melt-quenched amorphous InGaZnO$_{4}$ (quench rate 270 K/ps), O atom (bonded to 1 In, 1 Ga and 1 Zn; to 2 In, 1 Ga and 1 Zn without the defect; 2.84 Å from the defect) at an O vacancy holding two H (charge 0; as two H on metals; the missing O was bonded to 2 Ga and 1 Zn; nearest metals Zn at 1.8 Å, Ga at 2.0 Å, Ga at 2.2 Å, In at 3.6 Å and Zn at 3.7 Å)
functional: LAK on r2SCAN geometries
remark: such values missed their lab check; a learned potential made the glass; includes a lasting rearrangement of the glass
¹⁷O QCC (C_Q): 4.40 MHz

reaction Al(CH3CH(CH2)CH3)(Cp)* → Al(CH3CH(CH2)CH3)* + (Cp)* on Al-terminated Al3Ti(110)
functional: rev-vdW-DF2
remark: this method puts whole depositions too far uphill
reaction energy E$_{rxn}$, non-interacting separate adsorbates: -0.04 eV

reaction Mo((CH3)3CN)2(N(CH3)2)2* → Mo((CH3)3CN)(N(CH3)2)2* + (CH3)3CN* on Mo(110) precovered with 3.4 N(CH3)2 per nm², cell cross-section 1.75 nm^2
functional: RPBE//rev-vdW-DF2
transition-state energy relative to the gas-phase reactant: 6.65 eV

bare W(110) surface, O atom (bonded to N, and to W of the surface) of intact adsorbed NO, coverage = 0.88/nm2
functional: PBEsol ΔSCF on r2SCAN+rVV10 geometries
remark: its lab check passed, but had no case like this; at best metastable, as a reacted form is lower
BE(O 1s) relative to the Fermi edge with single-line experimental calibration: 530.99 eV